DFT results

Formula; Symmetry; Method; Result
monoclinic SrV2O6; C2/m, No. 12; r2SCAN shifted to the HSE06 gap; "refractive index along the b axis at 589 nm 1.95; principal index of refraction at λ = 589 nm with vibration direction 4° from c 1.98; refractive index at 589 nm nearly normal to the bc plane 2.08"
monoclinic C15H18O2S; P2_1, No. 4; r2SCAN+rVV10 shifted to the HSE06 gap; "n(589 nm) at 14° from the a axis 1.65; refractive index along the b axis at 589 nm 1.77; principal index of refraction at λ = 589 nm with vibration direction 21° from c 1.89"
orthorhombic UNp2O6; Immm, No. 71; r2SCAN shifted to the HSE06 gap; "refractive index along the a axis at 589 nm 2.86; refractive index along the b axis at 589 nm 3.72; index of refraction for c-polarized light (589 nm) 4.36"
GaS2; P-1; r2SCAN+rVV10 shifted to the HSE06 gap; "index of refraction at 39° to the b-axis for a wavelength of 589 nm 2.36; n(589 nm) at 49° from the a axis 2.42; principal index of refraction at λ = 589 nm with vibration direction 31° from c 2.60"
trigonal BaTaAsO6; P312, No. 149; r2SCAN shifted to the HSE06 gap; "ordinary refractive index at 589 nm 1.94; index of refraction for c-polarized light (589 nm) 1.85"
triclinic C20H13BrO5; P-1, No. 2; r2SCAN+rVV10 shifted to the HSE06 gap; "n(589 nm) at 31° from the a axis 1.61; index of refraction at 20° to the b-axis for a wavelength of 589 nm 2.03; principal index of refraction at λ = 589 nm with vibration direction 38° from c 2.33"
orthorhombic FeZrF6; Immm, No. 71; r2SCAN+U shifted to the HSE06 gap; "refractive index along the a axis at 589 nm 1.47; refractive index along the b axis at 589 nm 1.47; index of refraction for c-polarized light (589 nm) 1.48"
hexagonal Cs2NaSb; P6_3/mmc, No. 194; r2SCAN+rVV10 shifted to the HSE06 gap; "ordinary refractive index at 589 nm 3.34; index of refraction for c-polarized light (589 nm) 3.29"
trigonal InGa2F9; P321, No. 150; r2SCAN shifted to the HSE06 gap; "ordinary refractive index at 589 nm 1.46; index of refraction for c-polarized light (589 nm) 1.48"
monoclinic Rb3TlTh2S6; C2/m, No. 12; r2SCAN+rVV10 shifted to the HSE06 gap; "principal index of refraction at λ = 589 nm with vibration direction 32° from c 2.23; refractive index along the b axis at 589 nm 2.39; n(589 nm) at 47° from the a axis 2.47"
tetragonal LiCdAsS4; I-4, No. 82; r2SCAN+rVV10 shifted to the HSE06 gap; "ordinary refractive index at 589 nm 2.33; index of refraction for c-polarized light (589 nm) 2.23"
Tutton salt Rb2Mn(SeO4)2·6H2O; -; r2SCAN+U shifted to the HSE06 gap; "refractive index at 589 nm nearly normal to the bc plane 1.55; refractive index along the b axis at 589 nm 1.56; principal index of refraction at λ = 589 nm with vibration direction 5° from c 1.56"